First-principles data

Task: estimate the r2SCAN result for a monoclinic PtNbGe(010) slab (P2₁/m) (5.8 Å thick).
Answer: average distance from each atom to its closest neighbor 2.528 Å, film thickness t from the outermost nuclear positions 4.484 Å and minimum interatomic distance 2.440 Å

Q: What does PBEsol give for a (101̄0)-oriented film of SnInPd₄Ca₂ (ca. 8 Å thick, outermost calcium exchanged for strontium)?
A: The average distance from each atom to its closest neighbor is 2.732 Å, the vertical distance between the top and bottom atoms is 6.646 Å and the substituent–host NN distance in the slab is 3.031 Å.

Q: What does r2SCAN give for a trigonal Al₅NiPt₃(112̄0) slab (P3m1) (4.1 Å thick)?
A: The average distance from each atom to its closest neighbor is 2.418 Å, the film thickness t from the outermost nuclear positions is 2.505 Å and the minimum interatomic distance is 2.346 Å.

Q: What does HSE06 give for a trigonal CoLiRb₂Cl₆(112̄0) slab (P3̄m1) (13.7 Å thick)?
A: The average distance from each atom to its closest neighbor is 2.485 Å, the film thickness t from the outermost nuclear positions is 13.45 Å and the minimum interatomic distance is 2.235 Å.

Task: estimate the PBEsol result for a (010) film of VCr (about 10 Å thick ({110} on the underlying cubic axes), with Mo for the outermost Cr).
Answer: average distance from each atom to its closest neighbor 2.464 Å, vertical distance between the top and bottom atoms 8.503 Å and substituent–host NN distance in the slab 2.464 Å

Task: estimate the r2SCAN result for a monoclinic Mo₂Nb₂CN₃(110) slab (P2/m) (5.1 Å thick).
Answer: average distance from each atom to its closest neighbor 2.075 Å, film thickness t from the outermost nuclear positions 3.861 Å and minimum interatomic distance 2.041 Å

Task: estimate the r²SCAN+D3(BJ) result for a 2D sheet of monoclinic Zr₃Se₄Te₂ (C2/m) (layer number N = 1).
Answer: average distance from each atom to its closest neighbor 2.728 Å, vertical distance between the top and bottom atoms 3.760 Å, lattice parameter along the a axis 3.867 Å and b-axis lattice constant 20.04 Å

Q: What does r2SCAN give for the (110) surface of HfPd4Zn5 (P4/mmm) (6.5 Å film)?
A: The average distance from each atom to its closest neighbor is 2.594 Å, the film thickness t from the outermost nuclear positions is 4.481 Å and the minimum interatomic distance is 2.509 Å.

Q: What does r²SCAN+D3(BJ) give for a 2D sheet of monoclinic WSeTe (C2/m) (thickness of 4 layers)?
A: The average distance from each atom to its closest neighbor is 2.614 Å, the vertical distance between the top and bottom atoms is 24.24 Å and the mean interlayer spacing ⟨d⟩ is 6.836 Å.

Task: estimate the PBEsol result for a hexagonal Ni₅Co(112̄0) slab (P6̄m2) (7.3 Å thick).
Answer: average distance from each atom to its closest neighbor 2.361 Å, film thickness t from the outermost nuclear positions 5.952 Å and minimum interatomic distance 2.337 Å

Task: estimate the HSE06+D3 result for a 2D sheet of monoclinic ordered Sb₂S₀.₅Te₂.₅ (Cm) (layer number N = 1).
Answer: average distance from each atom to its closest neighbor 2.847 Å, vertical distance between the top and bottom atoms 7.525 Å, lattice parameter along the a axis 4.180 Å and b-axis lattice constant 7.262 Å

Task: estimate the PBEsol result for a tetragonal AgMn₂Hf₃(110) slab (P4/mmm) (6.6 Å thick).
Answer: average distance from each atom to its closest neighbor 2.650 Å, film thickness t from the outermost nuclear positions 4.612 Å and minimum interatomic distance 2.562 Å

Q: What does PBEsol give for a tetragonal Zn₄Ag₄Au(110) slab (I4/mmm) (18.6 Å thick)?
A: The average distance from each atom to its closest neighbor is 2.709 Å, the film thickness t from the outermost nuclear positions is 16.30 Å and the minimum interatomic distance is 2.688 Å.

Q: What does PBEsol give for a cubic PdPS(001) slab (P2₁3) (5.8 Å thick)?
A: The average distance from each atom to its closest neighbor is 2.163 Å, the film thickness t from the outermost nuclear positions is 4.144 Å and the minimum interatomic distance is 2.084 Å.

Q: What does PBEsol give for a hexagonal Al₂InC(101̄0) slab (P6₃/mmc) (13.5 Å thick)?
A: The average distance from each atom to its closest neighbor is 2.235 Å, the film thickness t from the outermost nuclear positions is 12.26 Å and the minimum interatomic distance is 1.972 Å.

Task: estimate the r2SCAN result for a rhombohedral ordered In₀.₆Al₀.₄P₀.₂Sb₀.₈(112̄0) slab (R3m) (4.4 Å thick).
Answer: average distance from each atom to its closest neighbor 2.599 Å, film thickness t from the outermost nuclear positions 3.109 Å and minimum interatomic distance 2.317 Å